Calculated properties

crystal, system, theory, remark, quadrupole coupling C_Q of ¹⁷O [MHz], field-gradient asymmetry η
"InGaZnO4 (amorphous, low density, 5.24 g/cm³)", "O atom (bonded to 2 In and 1 Ga; 2.92 Å from the defect) at an O vacancy holding one H (charge -1; as H on metal; the missing O was bonded to 2 Ga and 1 Zn; nearest metals Zn at 1.5 Å, Ga at 1.7 Å, Ga at 2.1 Å, In at 3.3 Å and In at 3.8 Å)", r²SCAN, "such values missed their lab check; a learned potential made the glass; metals trap two of the electrons, and in HSE06 such forms are almost never as stable as charge +1", 5.67, 0.45